{"formula": "InAlSb2", "sg": "P-4m2", "case": "(100) surface, 11.2 Å film", "xc": "GGA-PBEsol", "IP [eV]": 4.64}
{"formula": "orthorhombic SrScCuSeTe2", "sg": "#63", "case": "(110)-oriented surface, film thickness 4.0 Å", "xc": "r²SCAN", "electron affinity χ [eV]": 3.84}
{"formula": "cubic Ge5Sb3", "sg": "#221", "xc": "HSE", "remark": "doubtful", "DOS near EF (about ±0.4 eV) [states/eV per atom]": 0.479}
{"formula": "orthorhombic Ag2SiSe3", "sg": "#36", "case": "(100)-oriented surface, film thickness 6.0 Å", "xc": "HISS", "IP [eV]": 6.33}
{"formula": "tetragonal Y2Zn4GaAl3", "sg": "#115", "case": "Hg substituting for Ga (Hg(Ga)), site fraction 1/4", "xc": "r²SCAN", "substitution energy E_sub [eV]": 0.45}
{"formula": "cubic plutonia (PuO2)", "sg": "#225", "case": "N substituting for O (N(O)), site fraction 1/16", "xc": "TM", "total spin moment per cell [Bohr magnetons]": 31, "largest local magnetic moment (spin contribution) [Bohr magnetons]": 4.089}
{"formula": "Zr2PdSb3", "sg": "P-4m2", "case": "Ti substituting for Zr, 25% Ti", "xc": "GGA-PBEsol", "DOS near EF (about ±0.4 eV) [states/eV per atom]": 0.590}
{"formula": "monoclinic digallium trisulfide", "case": "Al substituting for Ga (Al(Ga)) (site 1 of 2), site fraction 1/16", "xc": "HSE", "theoretical maximum gap around the Fermi energy [eV]": 2.990, "theoretical E_LUMO − E_HOMO [eV]": 2.990, "measured": "undoped Ga2S3 (Cc): band gap = 3.2 eV"}